Formula, Space group, Case, Functional, Remark, Result
"amorphous Si2N2O with NH2, OH and NH at 1.7, 3.4 and 3.4 per nm² respectively", -, "recoil ejection of O from the surface, O atom 2.79 Å below the topmost atom, with 2 O-Si bonds to the surface, recoil along the outward surface normal, 1.18 nm² cell, 0 K", r2SCAN molecular dynamics, "not checked against measurements; it passes close to another atom; a learned potential made the glass; from the kinematics of one elastic head-on hit from behind, so not a sputtering threshold", incident He ion energy Ei at which T_max reaches the recoil threshold 25.9 eV; incident Ne ion energy Ei at which T_max reaches the recoil threshold 16.8 eV; incident Ar ion energy Ei at which T_max reaches the recoil threshold 20.3 eV; incident Kr ion energy Ei at which T_max reaches the recoil threshold 30.9 eV; incident Xe ion energy Ei at which T_max reaches the recoil threshold 42.9 eV; incident e⁻ energy at the onset of ejection by direct momentum transfer 109 keV
protolytic elimination of HF from Mo(CH3O)F5 + CH3OH to form Mo(CH3O)2F4 in the gas phase, -, -, ωB97M-V//ωB97X-D3(BJ), this method missed its lab check on transition metals' reaction enthalpies, "ΔrH(298 K) -22.3 kJ/mol; ΔrG(100 °C, 1 bar) -7.5 kJ/mol; ΔrG(200 °C, 1 bar) -3.8 kJ/mol; ΔrG(300 °C, 1 bar) -0.3 kJ/mol; ΔrG(400 °C, 1 bar) 3.1 kJ/mol"
orthorhombic (Pca2_1) Hf0.5Zr0.5O2(001) ferroelectric capacitor with Mo(110) electrodes at zero bias, -, "8 cation planes thick, ordered alloy, bcc Mo strained to fit the film, abrupt single-domain model, polarization counted from cubic fluorite, with 1/2 O removed and 1/2 F added for each outermost cation at its top interface, polarized toward the top interface", r2SCAN+rVV10, not checked against measurements, "E⊥ in the film (normal to the film plane, negative if opposing P) 0.3 MV/cm"
iridium, #225, "vacancy-assisted calcium migration, substitutional on the Ir site, paired with V_Ir", RPBE on r2SCAN geometries, not checked against measurements, "Em (3D) 2.30 eV; highest saddle-point energy for solute jumps, relative to the most stable solute–vacancy pair 0.61 eV; Eb(solute–vacancy), with Eb > 0 for attraction 0.35 eV"
O2/TiO2-terminated tetragonal SrTiO3(001) (clean), -, "non-dissociative adsorption, θ = 0.83 nm⁻²", RPBE-D3//r2SCAN+rVV10, not checked against measurements; the real surface's reconstruction is left out, "E_slab+ads − E_slab − E_ads,free -0.08 eV"
gaseous YH(NEtMe)2, -, name: bis(ethylmethylamido)hydridoyttrium, G0W0@ωB97X-D3(BJ)//ωB97X-D3(BJ), not checked against measurements, "electron binding energy of occupied level 1, numbered downward from the highest with degenerate levels taken together 7.9 eV; electron binding energy of occupied level 2, numbered downward from the highest with degenerate levels taken together 8.1 eV; electron binding energy of occupied level 3, numbered downward from the highest with degenerate levels taken together 8.8 eV; electron binding energy of occupied level 4, numbered downward from the highest with degenerate levels taken together 10.4 eV; electron binding energy of occupied level 5, numbered downward from the highest with degenerate levels taken together 12.3 eV; electron binding energy of occupied level 6, numbered downward from the highest with degenerate levels taken together 12.4 eV"
amorphous Al2O3 on amorphous SiO2, -, Si atom (bonded to 3 O at 1.61 to 1.72 Å; 1.4 Å from the defect's centre; 6.5 Å into the amorphous SiO2 from the other interface) at an O vacancy (charge 0; 5.9 Å into the amorphous SiO2 from the interface) in a stack, r2SCAN ΔSCF on HSE06 geometries, atoms' shifts narrowly missed their lab check; one small model of the interface; the frozen core made Si's shifts 12% too large in test molecules, Si 2p core-level shift relative to the same atom in the defect-free structure -0.97 eV
bare GaP(110), -, "etch step *Ga + *PH2 + HBr(g) → *Ga-Br + PH3(g) (HBr turning PH2 into PH3; once the site has reacted with 2 HBr), 1.25 nm² cell", r2SCAN+rVV10, not checked against measurements; a better way to the gas may need less; a higher saddle may lie on the way; the saddle covers only a later part of the step, "maximum energy climb along the path through desorption, from any state to a later one 1.08 eV"
rock salt Al0.75Sc0.25N with P on 4.17% of the anion sites, -, "cell and ions relaxed to zero stress, single Al36Sc12P2N46 SQS cell", DFT-LDA, not checked against measurements, lattice parameter a 4.185 Å
Si(100)-(2×1):H with one H per dimer atom, -, "etch step H2O2(g) → H2O (near the surface, with no covalent bond to it) + O (on the site's neighbour Si and a further Si), with the surface's Si-Si and P-Si parted (the first reaction of H2O2 near the Si-Si back bond of (*Si)2(*SiH)SiH; doped with P; P in place of a subsurface Si, two bonds from the site), periodic slab with a lateral area of 1.18 nm²", r2SCAN+rVV10, "a state is metallic, and so sensitive to the k-mesh", TS bond distance of the O–O bond cleaved in the reaction 1.64 Å; lower-bound value of the transition structure's imaginary frequency 690 cm-1
SiI3N(C(CH3)(NCH3))(CH3) on the Ni/Si-terminated NiSi(010) surface (axis convention b < a < c), -, -, optB88-vdW//rev-vdW-DF2, "the same calculation in rev-vdW-DF2 missed its lab check on binding energies; a lower, chelated state may have been missed", adsorption free energy in the harmonic approximation at 200 °C and 10 Pa -0.34 eV; adsorption free energy in the harmonic approximation at 300 °C and 10 Pa 0.02 eV; adsorption free energy in the harmonic approximation at 400 °C and 10 Pa 0.37 eV
"hydroxylated monoclinic ZrO2(001), with 7.5 bridging OH per nm², after adsorbing 0.9 HCl per nm²", -, "removal of one surface atom as H2O(g), 1.07 nm² cell", rev-vdW-DF2//r2SCAN+rVV10, not checked against measurements; an upper bound, "lowest removal energy found among the sites, with any ligands supplied by the surface 1.61 eV"
the reaction RhCp(CO)2* → Rh(CO)2* + (Cp)* on Rh(211) precovered with 7.9 O per nm², -, 1.78 nm² cell, r2SCAN+rVV10//rev-vdW-DF2, "the same calculation in rev-vdW-DF2 missed its lab check on clean surfaces' barriers; the layer rearranges into a higher form than its reference, and a lower one may exist; the slab's lower magnetic state isn't used; the clean surface's value is doubtful", "change in transition-state energy from the clean surface, with both energies relative to the gas 2.85 eV"
aqueous-phase rupture of the Si–O linkage by H3PO4 in aluminum silicate modeled as the cluster Si(OH)3-OAl(OH)2(H2O), -, "with 3 extra explicit water molecules and 1 M etchant, via an associative route", ωB97M-V/SMD//B3LYP-D4, "this method missed its lab check; the metal has fewer neighbors than in many solids, so may react far more easily than its film; the metal may hold too few waters; forms with a further bridge, which can be much lower, were left out", log10 of the Eyring rate constant per bond (s⁻¹) at 25 °C and 1 M etchant 1.9
missing O atom near the interface of amorphous HfO2 with amorphous SiO2, -, "0.6 Å into the amorphous HfO2 from interface 2, total charge 0, reaction: the O vacancy + H2 → 2 H on its cations", r2SCAN meta-GGA, "one path at one site in one model; only H's modes are counted, with one too many at the saddle; not checked against measurements", "vibrational zero-point term in the forward activation barrier for ¹H 0.009 eV; ZPE correction to the forward barrier (D) 0.007 eV; zero-point contribution to the barrier of the back reaction with hydrogen -0.001 eV; ΔE_ZPE,rev (D) 0.000 eV; ΔZPE of reaction for H 0.010 eV; reaction ZPE change, products minus reactants, with D 0.007 eV"
a-InGaZnO (In:Ga:Zn = 1:1:2), -, "O atom (neighbours Ga at 1.83 Å (which has 4 O), Zn at 1.92 Å (4 O), Zn at 1.92 Å (4 O); 3.45 Å from the defect) at an O vacancy (charge +2; the missing O was bonded to 4 Zn; nearest metals Zn at 2.2 Å, Zn at 2.5 Å, Zn at 2.6 Å, Ga at 3.3 Å and Ga at 3.6 Å)", r2SCAN meta-GGA, such values missed their lab check; a learned potential made the glass, oxygen-17 quadrupolar coupling C_Q 4.34 MHz; quadrupolar asymmetry parameter ηQ 0.38
α-cristobalite SiO2(101) with 4.9 single silanols per nm², -, "reaction O-SiH2(NEt2)* + OH → O-SiH2(NEtCHMe)* + H2O (hydrogen abstraction by a radical; following O-H* + SiH2(NEt2)2 → O-SiH2(NEt2)* + HNEt2; the grafted Si is bonded to one O of the surface), 1.63 nm² cell", HSE06-D3(BJ)//r2SCAN+rVV10 with a ωB97M-V cluster correction, not checked against measurements; no saddle was found, "largest energy rise from any state to any later state along the reaction coordinate, including product desorption 0.20 eV"
the reaction Mo((CH3)3CN)2(N(CH3)2)2* + H* → Mo((CH3)3CN)2(N(CH3)2)* + HN(CH3)2* on Si-terminated tetragonal MoSi2(112) precovered with 4.8 H per nm², -, 1.65 nm² cell, harmonic transition-state theory on r2SCAN+rVV10//rev-vdW-DF2, "the same calculation in rev-vdW-DF2 missed its lab check on clean surfaces' barriers; the surface itself rearranges; may be too fast, as any rise to the separated fragments isn't counted", log10 of the forward reaction rate per site in s⁻¹ at unit coverages and 200 °C 1.9; log10 of the forward reaction rate per site in s⁻¹ at unit coverages and 300 °C 4.1; log10 of the forward reaction rate per site in s⁻¹ at unit coverages and 400 °C 5.6
"Si0.5Ge0.5(100), with OH on each dimer's Si and H on its Ge, on alternate sides of the row", -, "N atom (in N2, which has no bond to the surface; bonded to N; accepting an H bond from O; one of 2 alike) of reacted N2O (split into N2 (with no bond to the surface) and O (on Si)), coverage 0.82 per nm²", r2SCAN on r2SCAN+rVV10 geometries, "one random arrangement of the alloy; other products may be lower; less sure, as electrons probably drifted into a level that the hole pulls down; a charge-transfer final state, so the main line may lie higher", "Bader charge on core-ionised N, counting the hole's positive charge -0.69 e; number of electrons gained by the adsorbate on core-hole formation from Bader analysis, which overestimates the charge transfer 0.71"
polar orthorhombic (Pca21) Hf0.5Zr0.5O2 with Sc on 6.25% of the cation sites and P on 6.25% of the cation sites, -, "fully relaxed, one Hf14Zr14Sc2P2O64 special quasirandom structure (SQS), single-domain, x_1 along the long axis and x_3 along P, with P referenced to fluorite", HSE06 hybrid DFT, not checked against measurements; linear only in small strains, stiffness matrix element C44 78 GPa; stiffness matrix element C55 53 GPa; stiffness matrix element C66 84 GPa
adsorbate-free Ta(110), -, "intact adsorbed HfCl4, areal coverage of 0.81 per square nanometer", r2SCAN on r2SCAN+rVV10 geometries, "partly dissociated, with a bond stretched by over 18%", adsorbate-modified work function 4.19 eV
zirconium orthosilicate, #141, "vacancy–yttrium complex (VO–YZr), charge-state-specific ground-state geometry", r2SCAN meta-GGA, not checked against measurements, charge-state transition level (+/-) referenced to the VBM 2.77 eV; pressure coefficient of the energy separation from the VBM up to the (+1/-1) level -10 meV/GPa; linear pressure coefficient of E_CBM − ε(+1/-1) 38 meV/GPa
alpha-aluminium oxide, #167, "substitutional calcium on the aluminum site (CaAl), charge +2, spin 3/2, about C3 symmetry, nucleus: O with 4 Al at 1.85 to 1.99 Å, 2.65 Å from the atom with the most spin, mean of 3 alike", HSE06 hybrid DFT, the ground state is unsure, isotropic hyperfine interaction with the oxygen-17 nucleus -0.89 MHz; ¹⁷O dipolar hyperfine coupling T (A∥ = a_iso + 2T) -1.31 MHz; electric quadrupole interaction constant eQV_zz/h of O-17 2.15 MHz; electric field gradient asymmetry parameter 0.55; integrated spin magnetization in the atom's Voronoi volume 0.020 electrons; spin-up minus spin-down p occupation in the atom's PAW sphere 0.018 electrons
"hydroxylated wurtzite ZnO(0001), with 5.6 bridging OH per nm²", -, "ordered monolayer of the aminosilane C12H29NSi (O-H* + R-SiMe2(NMe2) → O-SiMe2R* + HNMe2, R = octyl)", r2SCAN+rVV10 on rev-vdW-DF2 geometries, "not checked against measurements; the polar slab has an unscreened field; a small difference, which magnifies errors", "incremental reaction energy per added molecule (2.22 → 2.77 nm⁻², negative if exothermic) -1.4 eV"